Computed values

Crystal & Space group & Theory & Result \\
\hline
Sc6CoBi2 & P-62m & r2SCAN & magnitude of C_Q(Bi) 17.6 MHz; highest-frequency Bi NQR line 2.94 MHz \\
Sn4Au2Ag & C2/m & r2SCAN & density of states at the Fermi level 0.35 per eV per atom \\
Ca5Ni6Ge6 & Im-3m & r2SCAN & unscreened free-carrier plasma energy ħω_p 3.56 eV; energy of the lowest-lying plasmon 14.61 eV; solar energy absorption of an opaque layer 51 %; T_vis of a 10 nm film 31 %; interband ε_2 averaged over 800–2500 nm 21 \\
TiZrTe4 & C2/m & r2SCAN+rVV10 & formation energy -0.93 eV per atom \\
PaTh3Ce2P6 & C2/m & r2SCAN & volume per atom 24.9 Å³/atom \\
PuCaCsBr6 & P-31c & r2SCAN+rVV10 & energy above the ground-state hull 47 meV per atom; cohesive energy of the solid 3.81 eV per atom; density 4.05 g cm⁻³; formation energy with SOC -2.058 eV per atom \\
Mg3(BO3)(OH)2F & Pm & r2SCAN & energy above the ground-state hull 0.0 meV per atom; cohesive energy of the solid 5.18 eV per atom; density 2.84 g cm⁻³ \\
MoNbMg2O6 & R3 & r2SCAN+U & hole effective mass in the ab plane 14 m0; c-axis hole effective mass 27 m0 \\
Sn3In2Sr3 & Cmcm & r2SCAN & C11 61.2 GPa; C12 34.0 GPa; C13 23.0 GPa; C22 50.2 GPa; C23 14.8 GPa; C33 76.5 GPa \\
Rh7Y3P4 & C2/m & r2SCAN & elastic shear modulus 79.5 GPa; modulus of elasticity in tension 207 GPa; Poisson ratio 0.30; density 8.39 g cm⁻³; bulk modulus (K) 174 GPa; elastic anisotropy index Aᵁ 0.21 \\
InAlSe2 & C2/c & r2SCAN+rVV10 & splitting of the top two valence bands 1.57 eV \\
KTaP4O13 & P2_12_12_1 & r2SCAN & energy above the ground-state hull 0.0 meV per atom; cohesive energy of the solid 5.62 eV per atom; density 3.41 g cm⁻³; formation energy with SOC -2.495 eV per atom \\
NpRbN2 & C2/m & r2SCAN & number of electrons in occupied 2p states per N atom 3.8; N 2p-band center vs. VBM (occupied states) -2.98 eV \\
YLa2B10O19 & C2 & r2SCAN & orbital-resolved DOS at E_F for La 5d (eV⁻¹ per La atom) 0.16; orbital-resolved DOS at E_F for La 4f (eV⁻¹ per La atom) 1.91; orbital-resolved DOS at E_F for Y 4d (eV⁻¹ per Y atom) 1.15; orbital-resolved DOS at E_F for B 2p (eV⁻¹ per B atom) 0.011; orbital-resolved DOS at E_F for O 2p (eV⁻¹ per O atom) 0.007 \\
Ti4MgTe8 & R-3m & r2SCAN+rVV10 & orbital-resolved DOS at E_F for Ti 3d (eV⁻¹ per Ti atom) 1.32; orbital-resolved DOS at E_F for Te 5s (eV⁻¹ per Te atom) 0.007; orbital-resolved DOS at E_F for Te 5p (eV⁻¹ per Te atom) 0.13 \\
Eu2IBr3 & P6_3mc & HSE06 & theoretical band gap 3.15 eV \\
CH2ClF & P21 & r2SCAN+rVV10 & nearest-neighbour C–H distance 1.09 Å; nearest-neighbour C–F distance 1.37 Å; nearest-neighbour C–Cl distance 1.78 Å \\
Sc4RuGa3 & P4/mmm & r2SCAN & CIELAB lightness L* 80; a* 2; b* (CIELAB color) 0.00; CIE 1976 a,b chroma 2 \\
PtTa2Se7 & C2/m & r2SCAN+rVV10 & mean atoms-in-molecules (AIM) basin volume for Pt 17.8 Å^3; mean atoms-in-molecules (AIM) basin volume for Ta 12.8 Å^3; mean atoms-in-molecules (AIM) basin volume for Se 25.8 Å^3 \\
C10H8CdCl2N2 & Pban & r2SCAN+rVV10 & c-axis hole effective mass 0.92 m0; hole effective mass along the a axis 12 m0; effective hole mass parallel to b 19 m0 \\
Ga2PtPd2 & Cmc2_1 & r2SCAN & mean atoms-in-molecules (AIM) basin volume for Pd 16.3 Å^3; mean atoms-in-molecules (AIM) basin volume for Pt 19.1 Å^3; mean atoms-in-molecules (AIM) basin volume for Ga 11.8 Å^3 \\
RuNbAs & P-62m & r2SCAN & nearest-neighbour Ru–As distance 2.44 Å; nearest-neighbour Nb–As distance 2.65 Å \\
Fe2AlB2 & Cmmm & r2SCAN & number of electrons in occupied 3d states per Fe atom 6.9; centre of gravity of the occupied Fe 3d states with respect to the Fermi energy -2.64 eV; number of electrons in occupied 3p states per Al atom 2.2; centre of gravity of the occupied Al 3p states with respect to the Fermi energy -4.82 eV; number of electrons in occupied 2p states per B atom 2.7; centre of gravity of the occupied B 2p states with respect to the Fermi energy -5.97 eV \\
CoMnAlO4 & P4122 & HSE06 & theoretical smallest valence-to-conduction band separation at the same k-point 1.90 eV \\
PdRh5Fe2 & I4/mmm & r2SCAN & net magnetic moment μ 1.06 Bohr magnetons per atom \\
hP12-WB2 & - & r2SCAN & reflectance (λ = 450 nm) 43 %; reflectance (λ = 550 nm) 47 %; reflectance (λ = 633 nm) 54 %; reflectance (λ = 650 nm) 56 % \\
CeAmPo6 & Amm2 & r2SCAN+rVV10 & mean Bader charge on cerium atoms 1.56 e; mean Bader charge on americium atoms 1.34 e; mean Bader charge on polonium atoms -0.48 e \\
HgAl2TeSe3 & P1 & HSE06 & theoretical smallest valence-to-conduction band separation at the same k-point 2.18 eV; theoretical E_g^SOC 2.04 eV; theoretical direct band gap with SOC 2.04 eV \\
Sr2Mn3H2P4O16 & P2_1/c & r2SCAN+U & max. atomic-sphere spin moment m_s 4.29 Bohr magnetons; average spin splitting in the highest 1 eV of occupied states 0.007 eV; splitting between spin-up and spin-down bands averaged over the bottom 1 eV of empty states 0.007 eV; energy of the lowest competing magnetic order relative to the lowest altermagnetic order 0.0 meV per magnetic atom \\
KRbAs2S4 & C2 & r2SCAN+rVV10 & magnitude of C_Q(K) 2.13 MHz; highest-frequency K NQR line 1.08 MHz \\
C15H13Cl2NOS & P-1 & r2SCAN+rVV10 & density of states effective mass for electrons 3.5 m0; N_c at 300 K 1.6e+20 cm^-3; energy of the next conduction band above the lowest one 0.10 eV; hole effective mass 12 m0; hole DOS effective mass 12 m0; N_V (300 K) 1.1e+21 cm^-3 \\
CuVTe2 & P21/m & r2SCAN & formation energy -0.41 eV per atom \\